[r2SCAN, from the elastic constants] tetragonal Lu6YOs3 (P4/mmm): polycrystalline P-wave velocity VP = 3.25 km s⁻¹, S-wave velocity VS of the polycrystalline aggregate = 1.83 km s⁻¹, elastic Debye temperature = 205 K
[r2SCAN, from the elastic constants] tetragonal ThCO4 (I41/amd): polycrystalline P-wave velocity VP = 5.74 km s⁻¹, S-wave velocity VS of the polycrystalline aggregate = 2.64 km s⁻¹, elastic Debye temperature = 363 K
[r2SCAN+rVV10, from the elastic constants] orthorhombic SnClF (tin(II) chloride fluoride) (Pnma): polycrystalline P-wave velocity VP = 2.89 km s⁻¹, S-wave velocity VS of the polycrystalline aggregate = 1.64 km s⁻¹, elastic Debye temperature = 187 K